Computed values

formula  system  theory  remark  result
Sb adatom on substrate-free graphene with a nanopore of four missing atoms (one C and its three nearest neighbours)  where it lands  r²SCAN+rVV10  this method missed its lab check  absolute out-of-plane displacement from the sheet mid-plane 1.40 angstrom
Cr adatom on free-standing 1H-MoTe2 monolayer with a Mo monovacancy  at the transition state for passing through  r²SCAN+rVV10  -  absolute out-of-plane displacement from the sheet mid-plane 2.14 angstrom; net atomic charge of Cr from Bader analysis 0.80 e; local magnetic moment on the Cr atom from Hirshfeld partitioning 3.87 μB; net spin magnetization 2 μB; r_min(Cr–Te) 2.54 angstrom; ΔE_def(sheet) 1.12 eV
one Ag atom on free-standing single-layer h-BN with one missing B atom, under 4% biaxial tensile strain  at the transition state for passing through  r²SCAN+rVV10  -  absolute out-of-plane displacement from the sheet mid-plane 0.00 angstrom; net atomic charge of Ag from Bader analysis 0.81 e; local magnetic moment on the Ag atom from Hirshfeld partitioning 0.59 μB; net spin magnetization 2 μB; r_min(Ag–N) 1.93 angstrom; ΔE_def(sheet) 0.56 eV
one Cs atom on free-standing graphene with a four-atom hole (one C and its three neighbours)  where it lands  r²SCAN+rVV10  this method missed its lab check  absolute out-of-plane displacement from the sheet mid-plane 2.45 angstrom
one Rh atom on free-standing monolayer 1H-MoS2 with two S vacancies, one in each face and as close as they can be, at 4% biaxial tension  where it lands  r²SCAN+rVV10  this method missed its lab check  absolute out-of-plane displacement from the sheet mid-plane 1.53 angstrom
one Y atom on free-standing monolayer 1T-SnS2 with two S vacancies, one in each face and as close as they can be  at the transition state for passing through  r²SCAN+rVV10  -  absolute out-of-plane displacement from the sheet mid-plane 1.77 angstrom; net atomic charge of Y from Bader analysis 1.86 e; local magnetic moment on the Y atom from Hirshfeld partitioning 0.05 μB; net spin magnetization 1 μB; r_min(Y–S) 2.59 angstrom; r_min(Y–Sn) 3.05 angstrom
one Ru atom on free-standing single-layer 1H-MoS2 with a lone substitutional Nb on one Mo position  at the transition state for passing through  r²SCAN+rVV10  -  absolute out-of-plane displacement from the sheet mid-plane 0.29 angstrom; net atomic charge of Ru from Bader analysis 0.26 e; local magnetic moment on the Ru atom from Hirshfeld partitioning 0.29 μB; net spin magnetization 1 μB; r_min(Ru–S) 2.25 angstrom; r_min(Ru–Mo) 2.28 angstrom
single Re atom on freestanding pristine monolayer SnS2 in the 1T phase  at its deepest site  r²SCAN+rVV10  -  absolute out-of-plane displacement from the sheet mid-plane 0.08 angstrom; net atomic charge of Re from Bader analysis 1.23 e; local magnetic moment on the Re atom from Hirshfeld partitioning 0.73 μB; net spin magnetization 1 μB; r_min(Re–S) 2.34 angstrom
one Ar atom on free-standing monolayer h-BN with a six-atom hole (one ring) whose 6 rim atoms each carry one H  in its physisorption well  r²SCAN+rVV10  -  distance from the centre plane of the sheet 2.60 angstrom; lateral distance from the defect center 0.26 angstrom; net atomic charge of Ar from Bader analysis 0.00 e; minimum Ar(guest)–H(sheet) distance 3.19 angstrom; maximal single-atom displacement in the host sheet 0.21 angstrom; total magnetic moment μ_tot (spin contribution) 0.00 μB
one helium atom on defect-free free-standing hexagonal bilayer SiO2  at the transition state for passing through  r²SCAN+rVV10  -  distance from the centre plane of the sheet 2.11 angstrom; net atomic charge of He from Bader analysis -0.01 e; minimum He(guest)–O(sheet) distance 2.63 angstrom; minimum He(guest)–Si(sheet) distance 3.08 angstrom; average in-plane displacement of the opening's nearest atoms away from the guest 0.01 angstrom; maximal single-atom displacement in the host sheet 0.04 angstrom
Si/V_C-graphene (one Si atom, single vacancy, free-standing sheet)  where it lands  r²SCAN+rVV10  -  distance from the centre plane of the sheet 0.90 angstrom; net atomic charge of Si from Bader analysis 2.33 e; magnetic moment in the PAW sphere of Si 0.00 μB; minimum Si(guest)–C(sheet) distance 1.74 angstrom; maximal single-atom displacement in the host sheet 0.78 angstrom; total magnetic moment μ_tot (spin contribution) 0.00 μB
single-atom Cu on a suspended graphene monolayer with a 21.8° misorientation tilt grain boundary built from pentagons and heptagons  where it lands  r²SCAN+rVV10  this method missed its lab check  absolute out-of-plane displacement from the sheet mid-plane 2.06 angstrom
Ne/1H-WSe2 (one Ne atom, pristine free-standing monolayer)  in its well within the opening  r²SCAN+rVV10  -  distance from the centre plane of the sheet 0.00 angstrom; net atomic charge of Ne from Bader analysis -0.13 e; minimum Ne(guest)–W(sheet) distance 2.20 angstrom; average in-plane displacement of the opening's nearest atoms away from the guest 0.29 angstrom; maximal single-atom displacement in the host sheet 0.29 angstrom; total magnetic moment μ_tot (spin contribution) 0.00 μB
single Cu atom on freestanding pristine monolayer PtSe2 in the 1T phase  at its deepest site  r²SCAN+rVV10  -  absolute out-of-plane displacement from the sheet mid-plane 2.20 angstrom; net atomic charge of Cu from Bader analysis 0.43 e; local magnetic moment on the Cu atom from Hirshfeld partitioning 0.06 μB; net spin magnetization 1 μB; r_min(Cu–Se) 2.26 angstrom; r_min(Cu–Pt) 2.49 angstrom
single Zn atom on suspended 1H-MoS2 monolayer with a 21.8° 5-7 tilt grain boundary having S-S bonds  at its deepest site  r²SCAN+rVV10  -  absolute out-of-plane displacement from the sheet mid-plane 0.98 angstrom; net atomic charge of Zn from Bader analysis 0.58 e; local magnetic moment on the Zn atom from Hirshfeld partitioning 0.00 μB; net spin magnetization 0 μB; r_min(Zn–S) 2.23 angstrom; r_min(Zn–Mo) 2.62 angstrom
1T-HfS2 monolayer, free-standing, with adjacent upper-face and lower-face S vacancies at minimum separation and one Al atom  at the transition state for passing through  r²SCAN+rVV10  -  absolute out-of-plane displacement from the sheet mid-plane 0.00 angstrom; net atomic charge of Al from Bader analysis 0.38 e; r_min(Al–Hf) 2.61 angstrom; ΔE_def(sheet) 1.67 eV
one Ru atom on free-standing pristine graphene  where it lands  r²SCAN+rVV10  this method missed its lab check  absolute out-of-plane displacement from the sheet mid-plane 1.73 angstrom
single Ag atom on freestanding pristine monolayer HfS2 in the 1T phase  at the transition state for passing through  r²SCAN+rVV10  -  absolute out-of-plane displacement from the sheet mid-plane 0.05 angstrom; net atomic charge of Ag from Bader analysis 0.20 e; r_min(Ag–S) 2.40 angstrom; r_min(Ag–Hf) 2.58 angstrom; ΔE_def(sheet) 3.39 eV
Pt adatom on free-standing 1H-MoS2 monolayer with a Mo monovacancy  where it lands  r²SCAN+rVV10  this method missed its lab check  absolute out-of-plane displacement from the sheet mid-plane 0.52 angstrom
single-atom Ir on a suspended graphene monolayer with a 21.8° misorientation tilt grain boundary built from pentagons and heptagons  at the transition state for passing through  r²SCAN+rVV10  -  absolute out-of-plane displacement from the sheet mid-plane 0.17 angstrom; net atomic charge of Ir from Bader analysis 0.78 e; local magnetic moment on the Ir atom from Hirshfeld partitioning 0.00 μB; net spin magnetization 0 μB; r_min(Ir–C) 1.91 angstrom; ΔE_def(sheet) 11.82 eV
one Mg atom on free-standing monolayer 1H-NbS2 with two S vacancies, one in each face and as close as they can be  where it lands  rev-vdW-DF2  the same calculation in r2SCAN+rVV10 missed its lab check  absolute out-of-plane displacement from the sheet mid-plane 2.27 angstrom
one Pd atom on free-standing monolayer 1H-MoS2 with two S vacancies, one in each face and as close as they can be, at 6% biaxial tension  where it lands  r²SCAN+rVV10  this method missed its lab check  absolute out-of-plane displacement from the sheet mid-plane 1.66 angstrom
single Ta atom on freestanding pristine monolayer TiS2 in the 1T phase  at its deepest site  r²SCAN+rVV10  a lower state that displaces an atom of the sheet isn't counted  absolute out-of-plane displacement from the sheet mid-plane 1.22 angstrom; net atomic charge of Ta from Bader analysis 1.71 e; local magnetic moment on the Ta atom from Hirshfeld partitioning 0.09 μB; net spin magnetization 3 μB; r_min(Ta–S) 2.29 angstrom; r_min(Ta–Ti) 2.68 angstrom
single Y atom on freestanding pristine monolayer HfSe2 in the 1T phase  at the transition state for passing through  r²SCAN+rVV10  -  absolute out-of-plane displacement from the sheet mid-plane 0.80 angstrom; net atomic charge of Y from Bader analysis 1.70 e; r_min(Y–Se) 2.69 angstrom; r_min(Y–Hf) 2.87 angstrom; ΔE_def(sheet) 4.90 eV